- (0001) facet of wurtzite-type ZnO bearing 5.6 bridging hydroxyl (OH) groups per square nanometer, HfCl4 adsorbed on a full inhibitor layer of butanethiol (bound by BuSH + OH* → C4H9S* + H2O; 5.5 per nm²), less one molecule per cell,, 1.44 nm² surface unit cell, gas-phase pressure of 10 Pa: transition-state theory on ωB97M-V//r²SCAN+rVV10 (remark: not checked against measurements; the polar slab has an unscreened field; with estimated vibrations) log₁₀ of the equilibrium fractional surface coverage of the undissociated molecule at 250 °C, reactions excluded -4.1
- clean (0001) surface of ruthenium, reaction Ru(tmm)(CO)3 → C7H5O3Ru* + H* (by C-H scission; Ru(tmm)(CO)3 = tricarbonyl(trimethylenemethane)ruthenium) at a full inhibitor layer of FC6H4NH2 (bound by FC6H4NH2 → C6H5NF* + ½ H2; 2.5 per nm²), less one molecule per cell,, 1.57 nm² surface unit cell, gas-phase pressure of 10 Pa: transition-state theory on optB88-vdW//r²SCAN+rVV10 (remark: not checked against measurements; from a constrained structure, not a true saddle; the rate leaves out the wait in a deeper state, so may be far too fast; the top may be a constrained point on the way into the layer; with estimated vibrations) log10 of the first-order rate constant for reaction of the adsorbed species, in s⁻¹, at 250 °C 9.3
- amorphous HfO2 with 6.7 F per nm², tricarbonyl(trimethylenemethane)ruthenium adsorbed on a full inhibitor layer of aniline (bound by aniline → aniline*; 3.3 per nm²), less one molecule per cell,, 1.19 nm² cell: HSE06-D3(BJ)//r²SCAN+rVV10 (remark: not checked against measurements; one patch of a glass that a learned potential made; the slab has a lower form) adsorption energy for molecular (undissociated) adsorption, negative if favourable -0.79 eV
- clean (110) surface of tungsten, reaction Mo(CO)6 → Mo(CO)5* + CO* at a full inhibitor layer of (dimethylamino)dimethyl(octyl)silane (bound by SiMe2(nOct)(NMe2) → SiC11H26N* + CH3*; 1.3 per nm²), 1.48 nm² surface unit cell, gas-phase pressure of 10 Pa: transition-state theory on optB88-vdW//r²SCAN+rVV10 (remark: not checked against measurements; from a constrained structure, not a true saddle; the inhibitors move aside, over an unknown barrier; the rate leaves out the wait in a deeper state, so may be far too fast; the top may be a constrained point on the way into the layer; with estimated vibrations) log10 of the net rate per site in s⁻¹ at 150 °C, ignoring competing reactions -0.2, log10 of the net rate per site in s⁻¹ at 250 °C, ignoring competing reactions -0.3, log10 of the net rate per site in s⁻¹ at 350 °C, ignoring competing reactions -0.3
- clean (0001) surface of cobalt, reaction Hf(NMe2)4 → C8H23HfN4* + H* (by C-H scission; Hf(NMe2)4 = tetrakis(dimethylamido)hafnium) at a full inhibitor layer of butanal (bound by butanal → C4H7O* + ½ H2; 6.1 per nm²), less one molecule per cell,, 1.47 nm² of surface per supercell: r²SCAN+rVV10 (remark: an unconfirmed saddle; the inhibitors move aside, over an unknown barrier; the reference layer relaxed to a lower form) Bader charge of the reacting Co atom at the transition state 0.05 e, Bader charge of the reacting C atom at the transition state 0.55 e, Bader charge of the reacting H atom at the transition state -0.23 e
- clean (111) surface of copper, reaction [C9H16N2]* + Ru(tmm)(CO)3 → [C9H16N2]Ru(tmm)(CO)2* + CO (Ru(tmm)(CO)3 = tricarbonyl(trimethylenemethane)ruthenium) at a full inhibitor layer of 1,3-diisopropylimidazol-2-ylidene (bound by IiPr → IiPr*; 1.3 per nm²), 1.48 nm² of surface per supercell: optB88-vdW//r²SCAN+rVV10 (remark: not checked against measurements; from a constrained structure, not a true saddle) energy of the transition state with respect to the separated reactants 3.18 eV, transition-state energy relative to the adsorbed state 3.82 eV
- amorphous Al$_2$O$_3$ with 7.2 OH per 100 Å² of surface, reaction O-H* + MoF6 → O-MoF5* + HF at a full inhibitor layer of bis(dimethylamino)dimethylsilane (bound by SiMe2(NMe2)2 + H* → SiC4H12N* + C2H7N; 1.8 per nm²), 1.11 nm² of surface per supercell: HSE06-D3(BJ)//r²SCAN+rVV10 (remark: not checked against measurements; its electronic state is in doubt; one patch of a glass that a learned potential made; the slab has a lower form; the top may be a constrained point on the way into the layer) shift of the transition-state energy by the inhibitor, inhibited less uninhibited surface, each at its best site 0.70 eV
- amorphous MoO$_3$ surface bearing 4.1 OH groups per square nanometer, a model of the native oxide on Mo metal, reaction Mo(C6H6)2 → C12H11Mo* + H* (by C-H scission, and then H2O leaves to the gas, taking the surface's OH with it), 1.46 nm² of surface per supercell: r²SCAN+rVV10 (remark: a structure isn't fully relaxed; its electronic state is in doubt; one patch of a glass that a learned potential made; other bonds change too) Bader charge of the reacting Mo atom at the transition state 2.56 e, Bader charge of the reacting O atom at the transition state -1.14 e, Bader charge of the reacting C atom at the transition state -0.42 e, Bader charge of the reacting H atom at the transition state 0.42 e
- a-Si$_3$N$_4$ with 4.3 NH$_2$/nm² and 4.3 NH/nm², HfCl4 adsorbed on a full inhibitor layer of phenol (bound by phenol → C6H5O* + H*; 1.7 per nm²), less one molecule per cell,, 1.16 nm² surface unit cell, gas-phase pressure of 10 Pa: transition-state theory on r²SCAN+rVV10 (remark: not checked against measurements; one patch of a glass that a learned potential made; the slab has a lower form; with estimated vibrations) log₁₀ of the equilibrium fractional surface coverage of the undissociated molecule at 250 °C, reactions excluded 0.0
- amorphous SiO$_2$ with 4.1 OH per 100 Å² of surface, bis(ethylcyclopentadienyl)ruthenium adsorbed on a full inhibitor layer of phenol (bound by phenol + OH* → C6H5O* + H2O; 4.1 per nm²), less one molecule per cell,, 1.45 nm² surface unit cell, gas-phase pressure of 10 Pa: transition-state theory on optB88-vdW//r²SCAN+rVV10 (remark: not checked against measurements; one patch of a glass that a learned potential made; the slab has a lower form; with estimated vibrations) log₁₀ of the equilibrium fractional surface coverage of the undissociated molecule at 250 °C, reactions excluded -4.3
- clean (110) surface of molybdenum, tricarbonyl(trimethylenemethane)ruthenium adsorbed on a full inhibitor layer of acetic acid (bound by AcOH → C2H3O* + O* + ½ H2; 3.9 per nm²), less one molecule per cell,, 1.54 nm² of surface per supercell: transition-state theory on r²SCAN+rVV10 (remark: not checked against measurements; it binds more strongly between the inhibitors; rates may be too high at low temperature; with estimated vibrations) lg(k$_{des}$/s⁻¹), molecular desorption, T = 150 °C 10.1, lg(k$_{des}$/s⁻¹), molecular desorption, T = 250 °C 12.0
- Cu2O(100) with 5.6 bridging OH per nm² (a model of copper's native oxide), carrying the product of O-H* + CoCp2 → O-Co(C5H5)* + CpH, H2 adsorbed, 1.43 nm² cell: r²SCAN+rVV10 (remark: not checked against measurements; a bond of the adsorbed molecule is much longer than in the gas; the precursor's own reaction is doubtful) adsorption energy for molecular (undissociated) adsorption, negative if favourable -0.01 eV
- TiN(111), with a full layer of O in the places of the next N, and H on one O in three, reaction Mo(C6H6)2 → Mo(C6H6)* + C6H6, 0.93 nm² cell, gas at 10 Pa: transition-state theory on rev-vdW-DF2//r²SCAN+rVV10 (remark: this method missed its lab check on sticking probabilities; a lower path may exist; a structure isn't fully relaxed) log10 of the net rate per site in s⁻¹ at 150 °C, ignoring competing reactions -10.1, log10 of the net rate per site in s⁻¹ at 250 °C, ignoring competing reactions -8.1, log10 of the net rate per site in s⁻¹ at 350 °C, ignoring competing reactions -6.6, log10 of the net rate per site in s⁻¹ at 450 °C, ignoring competing reactions -5.5
- Si(100)-(2×1), with one OH and one H on each dimer, and every OH on the same side of the row, reaction O-H* + MoCl5 → O-MoCl4* + HCl at a full inhibitor layer of (dimethylamino)trimethylsilane (bound by SiMe3(NMe2) + H* → SiC3H9* + C2H7N; 3.4 per nm²), less one molecule per cell,, 1.18 nm² cell, gas at 10 Pa: transition-state theory on HSE06-D3(BJ)//r²SCAN+rVV10 (remark: not checked against measurements; an electron may have moved between the precursor and the surface; its electronic state is in doubt; with estimated vibrations) Arrhenius E$_a$ of the reaction from the adsorbed state at 400 °C 1.34 eV, log10 of the first-order rate constant for reaction of the adsorbed species, in s⁻¹, at 400 °C 1.1
- uncovered cubic TaN(100) in a distorted form, reaction hexyne → C6H10* (in which its C bonds to the surface's N; hexyne = 3-hexyne), 1.54 nm² of surface per supercell: optB88-vdW//r²SCAN+rVV10 (remark: not checked against measurements; a structure isn't fully relaxed; its electronic state is in doubt; the ideal slab's distortion is peculiar to this cell) ΔE$_r$ for forming the adsorbed products from the non-interacting reactants, with the surface annealed -1.88 eV
- bare Mo(110) versus α-cristobalite SiO2(101) with 4.9 OCH3 per nm², initial uptake of MoOCl4 with no inhibitor, at 10 Pa precursor: transition-state theory on rev-vdW-DF2//r²SCAN+rVV10 (no better than guessing on published processes) (remark: this method missed its lab check on sticking probabilities; first steps on ideal surfaces, not a film's selectivity; the limits are for a further step that takes 1 s or no time; this approach missed its lab check on selectivity; uptake on Mo(110) may be too high) lower limit of log10 of the uptake rate on Mo(110) over that on methoxylated cristobalite (250 °C) 13.2, lower limit of log10 of the uptake rate on Mo(110) over that on methoxylated cristobalite (400 °C) 11.4, lower limit of log10 of the uptake rate on Mo(110) over that on methoxylated cristobalite (550 °C) 10.3, upper limit of log10 of the uptake rate on Mo(110) over that on methoxylated cristobalite (250 °C) 15.4, upper limit of log10 of the uptake rate on Mo(110) over that on methoxylated cristobalite (400 °C) 16.1, upper limit of log10 of the uptake rate on Mo(110) over that on methoxylated cristobalite (550 °C) 16.5
- wurtzite CoO(0001) with 5.7 bridging OH per nm² (a model of cobalt's native oxide), carrying the product of Ru(EtCp)2 → C14H17Ru* + H* (by C-H scission, and then H2O leaves to the gas, taking the surface's OH with it), reaction Ru(EtCp)(C7H8)* + H2 → RuH(C7H8)* + EtCpH, 1.40 nm² surface unit cell, gas-phase pressure of 10 Pa: transition-state theory on r²SCAN+rVV10 (remark: not checked against measurements; other bonds change too; the precursor's own reaction is doubtful) E$_a$ for desorption of the gaseous product (Arrhenius, 250 °C) 1.02 eV, base-10 logarithm of the Arrhenius A factor for release of the gaseous product from the surface, in s⁻¹, at 250 °C 17.6, log10 of the rate coefficient for desorption of the gaseous product in s⁻¹ at 250 °C 7.7
- germanium (100) surface, 2×1 dimer reconstruction, with one hydrogen atom on each dimer atom, reaction Si2H6 → SiH3* + SiH3*, 1.28 nm² of surface per supercell: rev-vdW-DF2//r²SCAN+rVV10 (remark: not checked against measurements) ΔE$_r$ for forming the adsorbed products from the non-interacting reactants, with the surface annealed 1.01 eV